DFT results

optB88-vdW//rev-vdW-DF2 gives SiH2Cl2* → SiHCl2* + H* on a RuSi(110) slab (CsCl type, Ru/Si-terminated) with a preadsorbed Si coverage of 14.4 nm⁻² (in-plane cell area 0.97 nm²) (remark: not checked against measurements; the surface itself rearranges) a reaction energy (each species adsorbed separately) of -0.60 eV.
r2SCAN+rVV10//rev-vdW-DF2 predicts that the reaction TaCl5* → TaCl4* + Cl* on Al-terminated Al3Ta(110) precovered with 4.3 I per nm² (1.4 nm² cell) (remark: this method puts whole depositions too far uphill; the layer rearranges into a higher form than its reference, and a lower one may exist; an adsorbed state may be short-lived) has a reaction energy (each species adsorbed separately) of -0.34 eV.
RPBE//r2SCAN+rVV10 gives the etch step Br2(g) → Br (on 1 Hf and 1 O) + Br (on 1 Hf) (Br2 breaking its Br-Br bond) on amorphous HfO2 at zero adsorbate coverage (surface area of 1.19 nm² per cell) (remark: not checked against measurements; one patch of a glass that a learned potential made) a reaction energy (from the separated reactants to the product) of 0.16 eV and an energy of the same dissociation (from the separated reactants to its lowest product found, which may be bonded otherwise than in the equation) of -0.42 eV.
HSE06-D3(BJ)//r2SCAN+rVV10 predicts that the reaction Ta(NMe2)5 → Ta(NMe2)4* + NMe2* (dissociative adsorption) on fully dehydroxylated α-quartz SiO2(0001) surface terminated by siloxane bridges (in-plane supercell area of 1.44 nm²) (remark: not checked against measurements; another bond may react more easily; may be largely strain) has a reaction energy (from the separated reactants to the product) of 2.57 eV.
r2SCAN+rVV10//rev-vdW-DF2 gives the reaction SiH* → H* + Si* on Si-terminated Mo3Si(110) precovered with 5.9 O per nm² (1.35 nm² cell) (remark: not checked against measurements) a reaction energy (each species adsorbed separately) of 0.18 eV.
r2SCAN+rVV10 gives the reaction Si-O + NH3 → Si-NH2 + H-O of one molecule with one Si-O bond in amorphous SiOₓ with x = 1.5 (modelled as Si44O66) (at one 1.64 Å bond picked for a low transition state, with the attacked Si bonded to 3 O and 1 Si, and the leaving O to 2 Si at an angle of 141° to the bond) (remark: this method missed its lab check on reaction energies; the glass is a bond-switching model) a reaction energy (from the free gas and the empty glass, negative if favourable) of 0.36 eV.
r2SCAN+rVV10 gives the reaction La-O + H2 → La-H + H-O of one molecule with one La-O bond in amorphous La2Si2O7 (lowest found in a search over such bonds) (remark: this method missed its lab check on reaction energies; a learned potential made the glass; the search is unsure in glasses with a metal; the attacked bond doesn't fully break) a reaction energy (from the free gas and the empty glass, negative if favourable) of -0.24 eV.
rev-vdW-DF2 predicts that the reaction AlH(acac)* → AlH* + acac* on Al-terminated NiAl(100) (acac: acetylacetonate) (remark: this method puts whole depositions too far uphill) has a reaction energy (each species adsorbed separately) of -0.13 eV.
RPBE//rev-vdW-DF2 gives the loss of one H atom from adsorbed CCCH2O to the Ir(100) surface, leaving CCCHO* and H* (remark: not checked against measurements) a reaction energy (each species adsorbed separately) of -0.27 eV.
r2SCAN+rVV10//rev-vdW-DF2 predicts that the surface reaction Al(CH3CH(CH2)CH3)2F(ads) → Al(CH3CH(CH2)CH3)2(ads) + F(ads) on Ni2Al3(10-11) with Al termination (remark: this method puts whole depositions too far uphill) has a reaction energy (each species adsorbed separately) of 0.09 eV.
rev-vdW-DF2//r2SCAN+rVV10 gives the etch step *YF + HF(g) → *YF-F + H (on 1 O), where F is shared with Y and Y (HF splitting its H-F bond) on fluorinated bixbyite Y2O3(111), with 3.1 bridging F per nm² (at a site with one Y that starts bonded to O at 2.21, O at 2.27, O at 2.30, O at 2.32, O at 2.34 and F at 2.40 Å, 1.94 nm² cell) (remark: not checked against measurements) a reaction energy (from the separated reactants to the product) of -1.49 eV.
RPBE//rev-vdW-DF2 predicts that the reaction SiH2Cl2* → SiH2Cl* + Cl* on Si-terminated tetragonal WSi2(112) precovered with 14.5 Si per nm² (1.24 nm² cell) (remark: not checked against measurements; the surface itself rearranges; the layer rearranges into a lower form than its reference; an adsorbed state may be short-lived; the search may have missed a lower arrangement of the layer) has a reaction energy (each species adsorbed separately) of -1.21 eV.